Within r²SCAN, AlFeCoSe₄ [P4₁22, no. 91] is found to have a formation energy per atom of -0.6 eV per atom.
Within r²SCAN, Ag₄PtPd₅ [P4/mmm, no. 123] is found to have a density of states at the Fermi level of 0.57 per eV per atom.
Within r²SCAN, Sc2Co3Cu [R-3m] is found to have a log-log slope of magnetic moment versus volume of 1.05 and a bulk modulus B of 127 GPa.
Cd₃AsI₃ [Pm, no. 6] was studied in HSE, where its calculated Eg^dir equals 1.85 eV, its calculated band gap including spin-orbit coupling equals 1.78 eV and its calculated smallest same-k valence-to-conduction gap with SOC equals 1.78 eV.